GeAsTe$_3$ [P$\bar{3}$1m] by r²SCAN+rVV10 → mean Bader charge (Ge) 0.31 e, mean Bader charge (As) 0.27 e, mean Bader charge (Te) -0.19 e
RbNaOsF$_6$ [P312] by r2SCAN → mean Bader charge (Rb) 0.94 e, mean Bader charge (Na) 0.91 e, mean Bader charge (Os) 2.34 e, mean Bader charge (F) -0.70 e
MnScWO6 [P42nm] by r²SCAN+U → mean Bader charge (Mn) 1.90 e, mean Bader charge (Sc) 2.14 e, mean Bader charge (W) 3.22 e, mean Bader charge (O) -1.21 e
Au$_4$InSb$_2$ [P$\bar{1}$] by r2SCAN → mean Bader charge (Au) -0.45 e, mean Bader charge (In) 0.77 e, mean Bader charge (Sb) 0.52 e
Sc$_3$AgAl$_3$Si$_2$ [P$\bar{6}$2m] by r2SCAN → mean Bader charge (Sc) 1.48 e, mean Bader charge (Ag) -2.63 e, mean Bader charge (Al) 1.11 e, mean Bader charge (Si) -2.57 e
AgAu$_{14}$Bi [P4/mmm] by r2SCAN → mean Bader charge (Ag) 0.30 e, mean Bader charge (Au) -0.08 e, mean Bader charge (Bi) 0.80 e
TaVF$_6$ [R$\bar{3}$m] by r²SCAN+U → mean Bader charge (Ta) 2.82 e, mean Bader charge (V) 1.70 e, mean Bader charge (F) -0.75 e
PdSnTe [Pca2$_1$] by r2SCAN → mean Bader charge (Pd) -0.48 e, mean Bader charge (Sn) 0.68 e, mean Bader charge (Te) -0.20 e
HfZrZn3 [Cmcm] by r2SCAN → mean Bader charge (Hf) 1.05 e, mean Bader charge (Zr) 1.39 e, mean Bader charge (Zn) -0.81 e
HfTiAl$_2$ [P4/mmm] by r2SCAN → mean Bader charge (Hf) 0.61 e, mean Bader charge (Ti) 0.78 e, mean Bader charge (Al) -0.69 e
ZrVZn$_4$ [F$\bar{4}$3m] by r2SCAN → mean Bader charge (Zr) 1.34 e, mean Bader charge (V) 0.64 e, mean Bader charge (Zn) -0.49 e
EuAu2Al2 [P4/nmm] by r2SCAN → mean Bader charge (Eu) 1.40 e, mean Bader charge (Au) -2.31 e, mean Bader charge (Al) 1.61 e
AgCd$_2$(PO$_4$)$_2$ [P$\bar{1}$] by r2SCAN → mean Bader charge (Ag) 1.09 e, mean Bader charge (Cd) 1.44 e, mean Bader charge (P) 3.86 e, mean Bader charge (O) -1.46 e
TiAuAl [P6$_3$/mmc] by r2SCAN → mean Bader charge (Ti) 1.29 e, mean Bader charge (Au) -2.82 e, mean Bader charge (Al) 1.53 e
VGa$_2$Al [I$\bar{4}$m2] by r2SCAN → mean Bader charge (V) 0.59 e, mean Bader charge (Ga) -0.79 e, mean Bader charge (Al) 1.00 e
C$_{19}$H$_{15}$NO$_3$S [P$\bar{1}$] by r²SCAN+rVV10 → mean Bader charge (C) 0.19 e, mean Bader charge (H) 0.08 e, mean Bader charge (O) -1.19 e, mean Bader charge (N) -1.35 e, mean Bader charge (S) 0.10 e